First-principles data

| crystal | space group | theory | electron density of states mass [m_e] | effective density of conduction states at 300 K [per cm³] | distance to the next conduction band [eV] | hole mass [m_e] | hole density of states mass [m_e] | effective density of valence states at 300 K [per cm³] |
|---|---|---|---|---|---|---|---|---|
| ordered Ba0.5Ca0.5Al2O4 | P-31m | r2SCAN | 0.41 | 6.6e+18 | 1.79 | 4.4 | 7.0 | 4.6e+20 |
| ilmenite-type magnesium metastannate | - | r2SCAN | 0.32 | 4.6e+18 | 3.20 | 2.7 | 9.0 | 6.8e+20 |